{"compound": "bixbyite In2O3", "space_group": "Ia-3", "system": "C on O's site next to interstitial H, charge 0, spin 1/2, about C1 symmetry, nucleus: In with 5 O at 2.15 to 2.26 Å, 1 C at 2.16 Å and 1 H at 2.41 Å, 2.16 Å from the atom with the most spin", "method": "HSE06", "remark": "this charge is never the stable one", "quadrupole coupling eQVzz/h of ¹¹⁵In [MHz]": -310, "field-gradient asymmetry η": 0.05, "net spin on the atom (in its Voronoi cell) [electrons]": 0.010, "net s spin on the atom (in its PAW sphere) [electrons]": -0.003, "net p spin on the atom (in its PAW sphere) [electrons]": 0.004, "net d spin on the atom (in its PAW sphere) [electrons]": 0.007}